First-principles data

crystal, system, theory, remark, decadic logarithm of the rate coefficient in s⁻¹ for reaction out of the adsorbed state at 250 °C
a-SiO2 with a surface OH coverage of 4.1 per nm², "reaction O-[C3H9Si]* + Ta(NMe2)5 → O-Ta(NMe2)4* + [C3H9Si]NMe2 (Ta(NMe2)5 = pentakis(dimethylamido)tantalum) at a full inhibitor layer of (dimethylamino)trimethylsilane (bound by SiMe3(NMe2) + H* → SiC3H9* + C2H7N; 2.8 per nm²), less one molecule per cell,, 1.45 nm² periodic slab, gas held at 10 Pa", transition-state theory on ωB97M-V//r²SCAN+rVV10, not checked against measurements; a higher saddle may lie on the way; one patch of a glass that a learned potential made; the slab has a lower form; with estimated vibrations, -15.8